{"compound": "ion-pair production in the gas phase (e + CrOBr → CrO⁺ + Br⁻ + e)", "method": "r2SCAN-D4//ωB97X-D3(BJ)", "remark": "not checked against measurements", "thermochemical threshold E_th(0 K) [eV]": 8.89}
{"compound": "gas-phase dissociative ionization e⁻ + SiI(NMe2)3 → SiI(NMe2)2⁺ + NMe2 + 2 e⁻", "method": "PBE0-D3(BJ)//ωB97X-D3(BJ)", "remark": "not checked against measurements", "thermochemical threshold E_th(0 K) [eV]": 9.71}
{"compound": "gas-phase dissociative ionization e⁻ + SiMe2(OtBu) → SiMe(OtBu) + CH3⁺ + 2 e⁻", "method": "B2GP-PLYP-D3(BJ)//ωB97X-D3(BJ)", "remark": "not checked against measurements", "thermochemical threshold E_th(0 K) [eV]": 11.98}
{"compound": "dissociative ionization of gas-phase ReOCl₃ by electron impact to give ReOCl₂⁺ + Cl + 2e⁻", "method": "CCSD(T)//ωB97X-D3(BJ)", "remark": "not checked against measurements; some of this molecule's thresholds have a large triples correction; a ground state's spin is unsure", "thermochemical threshold E_th(0 K) [eV]": 12.07}
{"compound": "gas-phase dissociative ionization e⁻ + GeHMeCl → GeHCl + CH3⁺ + 2 e⁻", "method": "PBE0-D3(BJ)//ωB97X-D3(BJ)", "remark": "not checked against measurements", "thermochemical threshold E_th(0 K) [eV]": 11.82}
{"compound": "gas-phase ion-pair formation e⁻ + ZnCl(acac) → ZnCl⁻ + acac⁺ (rearranged) + e⁻", "system": "acac: acetylacetonato", "method": "r2SCAN-D4//ωB97X-D3(BJ)", "remark": "not checked against measurements", "thermochemical threshold E_th(0 K) [eV]": 10.45}
{"compound": "gas-phase electron-impact dissociative ionization OsOCl₃ + e⁻ → O⁺ + OsCl₃ + 2e⁻", "method": "ωB97M-V//ωB97X-D3(BJ)", "remark": "not checked against measurements", "thermochemical threshold E_th(0 K) [eV]": 18.71}
{"compound": "dissociative ionization of gas-phase TaHCl₄ by electron impact to give TaHCl₃⁺ + Cl + 2e⁻", "method": "B2GP-PLYP-D3(BJ)//ωB97X-D3(BJ)", "remark": "not checked against measurements", "thermochemical threshold E_th(0 K) [eV]": 11.31}
{"compound": "the gas-phase dissociative electron attachment e⁻ + SnH3(OH) → SnH3 + OH⁻", "method": "r2SCAN-D4//ωB97X-D3(BJ)", "remark": "not checked against measurements", "thermochemical threshold E_th(0 K) [eV]": 2.08}
{"compound": "dissociative electron attachment to gas-phase TiCl(NH₂) yielding Ti(NH₂)⁻ + Cl", "method": "CCSD(T)//ωB97X-D3(BJ)", "remark": "not checked against measurements", "thermochemical threshold E_th(0 K) [eV]": 4.31}
{"compound": "dissociative electron attachment to gas-phase RuCl₂(NH₂) forming NH₂⁻ and RuCl₂", "method": "PBE0-D3(BJ)//ωB97X-D3(BJ)", "remark": "not checked against measurements", "thermochemical threshold E_th(0 K) [eV]": 1.63}
{"compound": "dissociative ionization of gas-phase TiCl₃I by electron impact to give TiCl₃⁺ + I + 2e⁻", "method": "B2GP-PLYP-D3(BJ)//ωB97X-D3(BJ)", "remark": "not checked against measurements", "thermochemical threshold E_th(0 K) [eV]": 11.47}